HSE06 on r²SCAN geometries predicts that an In atom (bonded to 5 O and 1 H; to 6 O without the defect; 2.35 Å from the defect) at an O vacancy holding one H (charge -1; as H on metal; the missing O was bonded to 2 In and 1 Ga; nearest metals Ga at 1.8 Å, In at 2.2 Å, In at 2.4 Å, Ga at 3.4 Å and Zn at 3.5 Å) in amorphous 3:1:2 indium-gallium-zinc oxide (remark: such values missed their lab check, which had only other elements; a learned potential made the glass; it may ionize in a larger cell; metals trap two of the electrons, and in HSE06 such forms are almost never as stable as charge +1) has a quadrupole coupling constant C_Q of ¹¹⁵In of -236 MHz.

r²SCAN + transition-state theory with r²SCAN vibrations predicts that silicon-on-zirconium-site plus zirconium monovacancy pair in tetragonal Zr2Si in I4/mcm (remark: this method missed its lab check on diffusion in compounds; its lowest form is Si vacancy plus 2 × Si on Zr's site; a lower path may exist; uses lower magnetic states in which it wasn't relaxed) has a lg D of the defect itself, ⊥ c, 300 °C, D in cm² s⁻¹ of -21.0.

r²SCAN+rVV10 gives free-standing 2H-WS2 monolayer with Ru at the W site (remark: a lower bound, as the guest's own compounds aren't counted; not checked against measurements) a defect formation energy in the neutral charge state, W-rich limit, hcp Ru reference of 2.91 eV and a defect formation energy in the neutral charge state, S-rich limit, hcp Ru reference of 0.36 eV.

PBEsol ΔSCF on r²SCAN+rVV10 geometries predicts that a surface Mo atom (bonded to H and 10 Mo; level with the adsorbate-free surface's top heavy atom; one of 3 alike) beside adsorbed atomic H on clean Mo(110) surface (coverage 0.89 × 10¹⁴ cm⁻²) has a Mo 3d5/2 binding energy (referenced to the Fermi level, calibrated to one measured line) of 227.72 eV and a binding energy offset of the molybdenum 3d5/2 photoemission peak from the substrate's own peak of -0.17 eV.

RPBE//rev-vdW-DF2 gives Al(CH3)2(ads) → Al(CH3)(ads) + CH3(ads) on Al-terminated theta-CuAl2(001) (remark: this method puts whole depositions too far uphill) a surface reaction energy ΔE, each adsorbate in its own cell of -0.34 eV.

LAK on r²SCAN geometries predicts that the Fd-3m silicon host with lead impurities at 3.12% occupancy of the Si site (1.5×10²¹ cm⁻³) (neutral dopants in a periodic supercell, undoped r2SCAN lattice parameters, without SOC) (remark: not checked against measurements) has a ΔE_VBM (doped minus undoped, host cores aligned) of 0.138 eV, a spectral weight PKm(k) of the valence band edge state of 90 %, a Pb share of the VB edge of 9.6 %, a host-core-aligned shift of the conduction band minimum (CBM) with doping of -0.013 eV, a fraction of spectral weight preserved at the conduction band edge of 95 % and a Pb character of the CBM of 5.9 %.

r²SCAN+rVV10 gives wurtzite Al0.67Sc0.33N with Ga on 16.7% of the cation sites ((0001) film at +2% biaxial strain, one quasi-random Al24Sc16Ga8N48 cell) (remark: not checked against measurements) a stiffened longitudinal acoustic velocity along c of 8.03 km s⁻¹.

r²SCAN-D4//ωB97X-D3(BJ) predicts that the gas-phase dissociative electron attachment e⁻ + ZnH(tBu) → Zn(tBu) + H⁻ (remark: not checked against measurements) has a minimum energy thermochemically required for the reaction at 0 K of 2.39 eV.

harmonic transition-state theory on r²SCAN+rVV10//rev-vdW-DF2 predicts that hfac ligand loss on Ir(111) (AlH(hfac)* → AlH* + hfac*) (hfac: hexafluoroacetylacetonate) (remark: the same calculation in rev-vdW-DF2 missed its lab check on barriers; a bond is so stretched that an adsorbate may be little more than its pieces) has a lg(k_fwd/s⁻¹) at 200 °C of -5.6, a lg(k_fwd/s⁻¹) at 300 °C of -2.4 and a lg(k_fwd/s⁻¹) at 400 °C of -0.2.

r²SCAN+rVV10 predicts that an individual Ni atom on an uncovered AlN(10-10) substrate (remark: this method missed its lab check on barriers; assumes that the spin changes freely along the path; functionals disagree on its spin) has a lowest hopping diffusion barrier of 0.317 eV and an adatom migration barrier for hopping in the second most favourable direction of 1.475 eV.

r²SCAN on HSE06 geometries predicts that a N_{O} center in monoclinic HfO2 in P21/c (charge +2, spin 1/2, on the O site with 3 Hf at a mean 2.08 Å, about C1 symmetry, nucleus: O with 3 Hf at 2.05 to 2.11 Å, 2.71 Å from the atom with the most spin) has a nuclear quadrupole coupling constant of ¹⁷O of -0.76 MHz and an atomic spin population (Voronoi partitioning) of 0.031 electrons.

RPBE//rev-vdW-DF2 gives the reaction Ni(tmeda)(C2H5)Cl* + H* → Ni(tmeda)Cl* + C2H6* on Al/Ni-terminated NiAl(110) (tmeda: tetramethylethylenediamine) (remark: further bonds break past the saddle) an energy barrier measured from the isolated adsorbed reactants of 0.86 eV.

ωB97M-V//ωB97X-D3(BJ) gives gaseous Ir(Me-amd)(C2H4)2 (name: (N,N'-dimethylacetamidinato)bis(ethylene)iridium) an Ir 5d weight in the hole orbital created by vertical ionization of 78 %, an Ir 6s weight in the hole orbital created by vertical ionization of 9 %, a N 2p weight in the hole orbital created by vertical ionization of 5 % and an rms radius of the hole orbital for vertical ionization of 1.4 Å.

HSE06 on r²SCAN geometries gives an H on metal at interstitial H (charge -1) in low-density non-crystalline InGaZnO4 (mass density 5.24 g/cm³) (remark: such values missed their lab check, which had only other elements; a learned potential made the glass; some sites aren't minima in HSE06; some sites include a lasting rearrangement of the glass; most sites probably have a lower form) a ²H quadrupole coupling e²qQ/h (C_Q), average magnitude over 32 sites of 0.061 MHz, a ²H C_Q magnitude (min. of 32 sites) of 0.030 MHz, a max. absolute ²H QCC (C_Q, 32 sites) of 0.091 MHz, a 1σ scatter of absolute ²H C_Q values over 32 sites of 0.015 MHz, a size of the quadrupole coupling C_Q of ²H (mean over the 6 sites where it's bonded to 1 Ga) of 0.073 MHz and a size of the quadrupole coupling C_Q of ²H (mean over the 5 sites where it's bonded to 1 In) of 0.052 MHz.

ωB97M-V//ωB97X-D3(BJ) predicts that gaseous SnF4(py) (name: tetrafluoro(pyridine)tin) has a Sn 5s character of the excess-electron orbital in the relaxed anion of 42 %, a F 2p character of the excess-electron orbital in the relaxed anion of 27 %, a Sn 5p character of the excess-electron orbital in the relaxed anion of 18 %, a contribution from outside the free atoms' occupied shells to the extra electron's orbital in the optimised anion of 5 % and an rms radius of the anion orbital holding the extra electron after geometry relaxation of 1.9 Å.

transition-state theory on HSE06-D3(BJ)//r²SCAN+rVV10 with a ωB97M-V cluster correction predicts that the etch step (*Si)(*SiH)2SiH + HF(g) → (*Si)(*SiH)SiHF + *SiH2 (HF breaking the Si-Si chain bond) on Si(110), with one H on each top Si atom (1.25 nm² cell) (remark: r2SCAN+rVV10 missed its lab check on barriers) has a common logarithm of the rate in s⁻¹ per empty site for crossing the barrier from the gas at 1 Torr and 25 °C of -28.7, a common logarithm of the rate in s⁻¹ per empty site for crossing the barrier from the gas at 1 Torr and 250 °C of -14.9, a common logarithm of the rate in s⁻¹ per empty site for crossing the barrier from the gas at 1 Torr and 600 °C of -7.4 and a log₁₀ of the surface reaction rate constant k (s⁻¹) from the adsorbed state at 25 °C of -21.7.

DFT (r2SCAN) gives the CsCl-type NiAl(110) / Al-terminated θ-CuAl2(110) junction (bottom → top, 7:4 surface cells, ε_max = 2.6%, close-packed rows ∥) (remark: this method missed its lab check; an idealized interface; a lower structure may exist) a work of adhesion between NiAl (bottom) and CuAl2 (top) of 2.36 J/m2.

ωB97M-V//r²SCAN+rVV10 gives the reaction Ga* + 3 F* + 2 H(Me2amd)(g) → Ga vacancy + GaF(Me2amd)2(g) + 2 HF(g) (Me2amd = N,N'-dimethylacetamidinate) at a top Ga atom (originally bonded to 5 F) on GaF3(01-12) surface at its five-coordinated site (A = 2.01 nm² per surface cell) (remark: r2SCAN+rVV10 missed its lab check on which materials etch) an overall reaction energy, normalized per atom removed of 4.10 eV.

r²SCAN-D4//PBE0-D3(BJ) gives the gas-phase reaction Ti(NMe2)3(OMe) → Ti(NMe2)3 + OMe (remark: not checked against measurements) a reaction enthalpy for bond cleavage at 298 K of 430.8 kJ/mol.

binary-encounter-Bethe (BEB) theory on Hartree-Fock orbitals with an ωB97M-V threshold predicts that gaseous SbHCl (name: chlorohydridoantimony) (remark: not checked against measurements) has a σ_max (total electron-impact ionization) of 8.34 Å² and a position of the maximum in the electron ionisation cross-section of 58 eV.

RPBE//rev-vdW-DF2 predicts that bond scission in NH3* yielding NH2* + H* on hexagonal MoSi2(10-11) terminated by Si atoms has an ETS − EIS, with the adsorbed reactant as initial state of 0.95 eV and an ETS relative to the gas-phase reactant of 0.46 eV.

PBEsol on r²SCAN geometries predicts that a Co_{i} center in cubic WN in Pm-3m (remark: not checked against measurements) has a solution energy of Co relative to bulk Co of 0.98 eV.

ωB97M-V//ωB97X-D3(BJ) predicts that the gas-phase ion-pair formation e⁻ + GeCl3(OtBu) → GeCl2(OtBu)⁺ + Cl⁻ + e⁻ (remark: not checked against measurements) has a minimum energy thermochemically required for the reaction at 0 K of 7.98 eV.

LAK + Landauer transport predicts that Al on the Ni site at the (101) twin boundary in MnP-type NiSi (solute coverage 0.99 atoms/nm²) (remark: the same calculation in r2SCAN missed its lab check on pure metals' clean boundaries; a lower structure may exist; may not be converged) has an impurity-induced excess boundary resistance (resistance × area) of -0.19 fΩ m², an AR of 1.56 fΩ m², an average probability of electron reflection of 49.1 % and a Landauer–Büttiker conductance per unit area of 0.3146 ×10¹⁵ S/m².

B2GP-PLYP-D3(BJ)//ωB97X-D3(BJ) gives the gas-phase ion-pair formation e⁻ + CF3COMe → CF3C(O)CH2⁺ (rearranged) + H⁻ + e⁻ (parent molecule: 1,1,1-trifluoroacetone) (remark: not checked against measurements) a minimum energy thermochemically required for the reaction at 0 K of 13.17 eV.

CCSD(T)//ωB97X-D3(BJ) predicts that the gas-phase dissociation ScH2(NH2) → ScH(NH2) + H (remark: not checked against measurements) has a dissociation energy at 0 K of 3.20 eV.

transition-state theory on optB88-vdW//r²SCAN+rVV10 (no better than guessing on published processes) predicts that the initial uptake of isopropoxodimethylaluminium with no inhibitor on bare Cu(111) versus amorphous Si3N4 with 4.3 NH2 and 4.3 NH per nm² (precursor partial pressure 10 Pa) (remark: r2SCAN+rVV10 missed its lab check on sticking probabilities; first steps on ideal surfaces, not a film's selectivity; one patch of a glass that a learned potential made; the limits are for a further step that takes 1 s or no time; the slab has a lower form; this approach missed its lab check on selectivity; uptake on Cu(111) may be too high) has a lower limit of the common logarithm of the Cu(111)-to-Si3N4 uptake-rate ratio at 350 °C of -1.3 and an upper limit of log10(R_Cu(111)/R_Si3N4) for uptake at 350 °C of -0.2.

ωB97X-D3(BJ) gives gaseous ZnCl2(NCMe)⁻ (doublet, in loosely held pieces, anion of: (acetonitrile)dichlorozinc) a Zn Hirshfeld charge of 0.06 e, a Hirshfeld charge q(Cl) per atom of -0.46 e, a Hirshfeld ρs(Zn) of 0.81 and a Hirshfeld ρs per Cl atom of 0.10.

rev-vdW-DF2 on r²SCAN+rVV10 geometries predicts that the reaction Si-O + H2O → Si-OH + H-O of one molecule with one Si-O bond in PSG with a cation fraction P/(P + Si) of 1/9 (model Si32P4O74) (one typical bond, r = 1.62 Å, θ(Si–O–Si) = 148°, nearest neighbors of attacked Si: 4 O, of leaving O: 2 Si) (remark: barely checked against measurements; the glass is a bond-switching model; probably about 0.2 eV too low, to judge by coupled cluster on molecules) has an E(TS) − E(free molecule) − E(empty glass) of 1.40 eV and a reaction barrier measured from the molecule's most stable state beside the bond of 1.52 eV.

LAK on r²SCAN geometries gives an O atom (bonded to 2 In, 1 Ga and 1 Zn; 3.65 Å from the defect) at interstitial H (charge -1; as a hydroxyl; nearest metals Ga at 2.3 Å, Zn at 2.5 Å, Ga at 2.6 Å, In at 2.8 Å and In at 2.8 Å) in amorphous 3:2:1 indium-gallium-zinc oxide (remark: such values missed their lab check; a learned potential made the glass; metals trap two of the electrons, and in HSE06 such forms are almost never as stable as charge +1; includes a lasting rearrangement of the glass) a ¹⁷O C_Q of 2.89 MHz.

harmonic transition-state theory on optB88-vdW//rev-vdW-DF2 predicts that the reaction Rh(CH2CHCH)(CO)2* → Rh(CO)2* + CH2CHCH* on Al/Rh-terminated RhAl(110) (remark: the same calculation in rev-vdW-DF2 missed its lab check on barriers; the saddle has no imaginary mode on a rigid slab) has a lg(k_fwd/s⁻¹) at 200 °C of 8.5, a lg(k_fwd/s⁻¹) at 300 °C of 9.2, a lg(k_fwd/s⁻¹) at 400 °C of 9.8 and a log₁₀(k_−1/s⁻¹), reverse step, per site with θ = 1 for each reacting adsorbate, T = 300 °C of 10.5.

scalar-relativistic r²SCAN predicts that a pair of neutral Cr and Se atoms in vacuum (projectile: Cr, target: Se at rest, energy: lab frame, scattering: classical, potential: repulsive part, state: lowest found) (remark: not checked against measurements) has a nuclear stopping cross-section Sn(E) at E = 166 eV of 303 eV Å², a nuclear stopping cross-section Sn(E) at E = 498 eV of 560 eV Å², a nuclear stopping cross-section Sn(E) at E = 1658 eV of 957 eV Å² and a nuclear stopping cross-section Sn(E) at E = 4975 eV of 1430 eV Å².